First-principles data

## Sn3Co4LaSb9 (#1)
r2SCAN+rVV10 results
lattice thermal conductivity along a at 300 K by the Boltzmann equation in r2SCAN: 4.19 W/(m K)
lattice thermal conductivity along b at 300 K by the Boltzmann equation in r2SCAN: 4.19 W/(m K)
lattice thermal conductivity along c at 300 K by the Boltzmann equation in r2SCAN: 4.16 W/(m K)
free path beyond which half of the heat is carried at 300 K by the Boltzmann equation in r2SCAN: 55.7 nm
mean lattice thermal conductivity with one isotope of each element at 300 K by the Boltzmann equation in r2SCAN: 4.21 W/(m K)
share of the heat-carrying phonons' scattering that is by four-phonon collisions at 300 K by the Boltzmann equation in r2SCAN: 5.7 %